First-principles data

Compound  Symmetry  Case  Theory  Remark  Result
bare TiN(100)  -  ordered monolayer of the phosphonic acid C12H24F3O3P (R-PO(OH)2 → RPO3H* + ½ H2, R = 12,12,12-trifluorododecyl)  r2SCAN+rVV10 on rev-vdW-DF2 geometries  not checked against measurements; a small difference, which magnifies errors  incremental reaction energy per added molecule (3.20 → 3.74 nm⁻², negative if exothermic) -4.4 eV; incremental reaction energy per added molecule (3.74 → 4.48 nm⁻², negative if exothermic) -4.8 eV
hydroxylated m-HfO2(-111) with 2.3 terminal OH, 2.3 bridging OH and 2.3 H2O per nm²  -  C atom (in C8H25N4Sn; bonded to 3 H and N; C-N 1.45 Å; one of 6 alike) of reacted Sn(NMe2)4 (turned into C8H25N4Sn (with H from the slab, on Hf and O)), θ = 0.76 nm⁻²  r2SCAN ΔSCF on r2SCAN+rVV10 geometries  its lab check passed, but had no case like this; other products may be lower  C 1s BE (vs. E_vac of the adsorbate-free surface, one-point calibration to experiment) 290.21 eV
amorphous indium-gallium oxide (1:5 In:Ga)  -  O atom (bonded to 3 Ga; 2.58 Å from the defect) at interstitial H (charge -1; as H on metal; nearest metals Ga at 1.5 Å, Ga at 2.2 Å, Ga at 2.6 Å, Ga at 3.2 Å and Ga at 3.3 Å)  HSE06 on r2SCAN geometries  such values missed their lab check; a learned potential made the glass; usually not the lowest form at this charge  ¹⁷O quadrupole coupling C_Q (eQV_zz/h) -4.59 MHz
Al-doped antipolar orthorhombic Pbca ZrO2 with 12.5% Al on the cation sites and 3.12% charge-compensating O vacancies on the O sites  -  epitaxially strained to the (001) plane of the polar phase at 0% biaxial strain, in its own lowest-energy orientation, single Zr28Al4O62 SQS  r2SCAN+rVV10  not checked against measurements  energy difference with respect to the film in the monoclinic phase 56.1 meV per formula unit
gallium(III) arsenide (GaAs)  -  vacancy–Sn defect pair (Va_As–Sn_Ga), spin state with total moment 1 μB for defect charge +1 and 0 μB for defect charge 0, metastable form of the defect at charge +1  DD-r2SCAN  one charge is never the lowest (negative U); one vibration describes it poorly; from an extrapolated curve; such barriers missed their lab check, and real ones can be far lower  classical barrier to hole trapping by the defect in charge state 0, from configuration-coordinate curves 0.01 eV
the gas-phase dissociation WOF4(NHMe2)⁻ → WF4(NHMe2)⁻ (as loosely held pieces) + O  -  -  ωB97M-V//ωB97X-D3(BJ)  not checked against measurements  dissociation energy at 0 K 7.64 eV
unmodified RuAl (110) surface  -  ordered monolayer of the sulfonic acid C8H18O3S (R-SO3H → RSO3* + ½ H2, R = octyl), surface density 3.19 molecules per nm², 2 in each cell  optB88-vdW on rev-vdW-DF2 geometries  not checked against measurements; r2SCAN+rVV10's magnetism here may be an artefact; noisy by about 0.05 eV  substrate work function before coating 4.92 eV
reaction Ru(chd)(CO)3* → Ru(cyclo[CH2CHCHCHCHCH])(CO)3* + H* on Ru(10-15) precovered with 5.9 CO per nm²  -  1.69 nm² cell, chd: 1,3-cyclohexadiene  harmonic transition-state theory on rev-vdW-DF2  this method missed its lab check on clean surfaces' barriers; the barrier may be far too high, as the path may not begin at the reactant's lowest pose; any barrier to entering the layer is left out  log10 of the reactive sticking coefficient at 300 °C, neglecting site blocking by the layer 0.0
Ag diffusion along the Σ7 (321)[-111] symmetric tilt grain boundary in fcc Rh  -  -  RPBE  the same calculation in r2SCAN missed its lab check  activation enthalpy of diffusion in the [-111] direction, including any defect formation enthalpy 1.58 eV; activation enthalpy of diffusion in the [1-45] direction, including any defect formation enthalpy 1.84 eV; activation energy in the easiest direction minus the bulk value -1.62 eV; lowest grain-boundary diffusion activation energy relative to bulk, including the segregation energy -1.91 eV
4H-SiC(11-20) surface covered with H atoms  -  reaction Al(CH3)3(g) + H* → Al(CH3)2* + CH4(g) (exchange with a surface group; the two bonds swap partners) at a surface Si atom, cell area 1.07 nm²  r2SCAN+rVV10  its k-points omit Γ, so the gap may be too wide  highest occupied orbital energy E_HOMO of the unreacted slab (vacuum level at zero) -5.60 eV; E_LUMO − E_vac of the slab before reaction -1.64 eV; highest occupied level of the slab relative to the vacuum level after the reaction and removal of any gaseous product -5.38 eV
bixbyite indium(III) oxide  Ia-3, no. 206  interstitial F atom, charge -1, C3 symmetry, local vibrational mode: the 2nd highest of 2, mostly of atoms other than the defect's F, 2-fold degenerate, in a phonon gap  r²SCAN  its lab check passed, but had no case like this; less sure, as it changed much in a smaller cell; may lie within the host's longitudinal optical band  harmonic wavenumber 270 cm-1
bare Ti(0001)  -  O atom (in OH; bonded to H, and to 3 Ti of the surface) of reacted acetic acid (split into C2H3O (on Ti) and OH (on Ti)), coverage 0.84 per nm²  PBEsol ΔSCF on r2SCAN+rVV10 geometries  its lab check passed, but had no case like this; other products may be lower  E_B(O 1s) (E_F = 0, calibrated to one experimental line) 532.84 eV
second transition state for Si–O bond cleavage in Si(OSiH3)2(OH)-OH (SiO2 cluster model) by HF in aqueous solution  -  3 further explicit waters, etchant at 1 mol/L, associative path; at this point: 3 H transfers  B3LYP-D4/C-PCM  -  Si–O_LG distance (LG: leaving group) 1.698 angstrom; imaginary-mode frequency ν_i (magnitude) 502 cm-1
Si(NHSiH3)2(NH2)-NHSiH3 + N(CH3)4⁺/OH⁻ reaction in water (Si–N cleavage, silicon nitride cluster model)  -  1 M pre-complexed etchant, +3 explicit H2O, associative route  ωB97M-V/SMD//B3LYP-D4  this method missed its lab check  ΔG(separated reactants → reactant complex) at 25 °C 24.1 kJ/mol; G(TS1) − G(separated reactants) for Si–O formation at 25 °C 45.0 kJ/mol; ΔG of the first intermediate (adduct) vs. separated reactants at 25 °C 22.5 kJ/mol; G_rel of the 2nd TS (H transfer, 25 °C, reference: reactants at infinite separation) 41.8 kJ/mol; free energy of intermediate 2 (an adduct) with respect to the isolated reactants at 25 °C 40.0 kJ/mol; relative free energy of the product complex (PC) at 25 °C, with the sum of the isolated reactants set to zero -33.2 kJ/mol
gaseous ScH(NEtMe)2  -  name: bis(ethylmethylamido)hydridoscandium  binary-encounter-Bethe (BEB) theory on Hartree-Fock orbitals with an ωB97M-V threshold  not checked against measurements  peak electron-impact total ionization cross section (TICS) 24.8 Å²; electron energy at which the ionization cross section peaks 74 eV
theta-aluminum oxide  C2/m, no. 12  H–Mg defect pair (H_i–Mg_Al), charge +1, spin 1/2, on the Al site with 6 O at a mean 1.93 Å, about C1 symmetry, nucleus: Mg with 6 O at 1.94 to 2.17 Å, part of the defect, 2.11 Å from the atom with the most spin  r2SCAN on HSE06 geometries  HSE06, which gave the structure, may spread the hole too far  ²⁵Mg nuclear quadrupole coupling constant -10.4 MHz; net spin within the atom's Voronoi cell -0.004 electrons